| crystal | symmetry | theory | average volume per atom [A^3/atom] |
|---|---|---|---|
| hexagonal SbVSe4 | P-6m2, No. 187 | PBE+D3(BJ) | 22.3 |
| orthorhombic HfGeSi2O8 | Pmmm, No. 47 | r2SCAN | 9.5 |